C12H10CuIN4 (space group P-1, No. 2) was studied in r2SCAN + spin-orbit coupling, where its SOC-induced valence-band spin splitting equals 0.00 meV, its valence-band spin-splitting coefficient α equals 0.00 eV Å, its spin-orbit-induced spin splitting in the conduction band equals 0.00 meV and its linear spin-splitting coefficient of the conduction band equals 0.00 eV Å. CsPaIrO6 (space group Imma, No. 74) was studied in r2SCAN shifted to the HSE06 gap, where its calculated excess of the optical onset over the energy gap equals 0.31 eV, its optical absorption edge at 10 μm⁻¹ (direct transitions only) equals 1.86 eV and its limiting efficiency of a 0.5-micrometre-thick solar cell based on the direct absorption spectrum equals 23.5 %. Within r²SCAN, RhPt3B (space group Immm, No. 71) is found to have a mean Rh Bader volume of 14.2 Å3, a mean Pt Bader volume of 16.4 Å3 and a mean B Bader volume of 5.2 Å3. Within r²SCAN, Na2AgZnF8 (space group P-1, No. 2) is found to have a mean atomic volume of 13.5 Å³/atom. HfZr2Bi3 (space group Cmcm) was studied in r2SCAN+rVV10, where its compression modulus equals 95 GPa. Ca2Al3 (space group Fdd2, No. 43) was studied in r²SCAN, where its single-crystal elastic constant C11 equals 84.7 GPa, its single-crystal elastic constant C12 equals 39.9 GPa, its single-crystal elastic constant C13 equals 18.9 GPa, its single-crystal elastic constant C22 equals 68.6 GPa, its single-crystal elastic constant C23 equals 30.8 GPa and its single-crystal elastic constant C33 equals 87.1 GPa. alpha-FeF3 was studied in r2SCAN+U, where its ratio of bulk modulus to shear modulus equals 0.66, its compressional wave velocity equals 4.52 km s⁻¹, its v_t equals 3.20 km s⁻¹, its average acoustic velocity equals 3.47 km s⁻¹, its Debye temperature θ_D equals 441 K and its minimum phonon thermal conductivity equals 1.1 W m-1 K-1. LaAg2GaSn (space group P4/nmm, No. 129) was studied in r²SCAN, where its 4s-projected electron count per Ga site in the occupied bands equals 1.3, its Ga 4s-band center vs. E_F (occupied states) equals -6.34 eV, its 4p-projected electron count per Ga site in the occupied bands equals 2.3, its Ga 4p-band center vs. E_F (occupied states) equals -2.64 eV, its 5s-projected electron count per Sn site in the occupied bands equals 1.5 and its Sn 5s-band center vs. E_F (occupied states) equals -7.62 eV.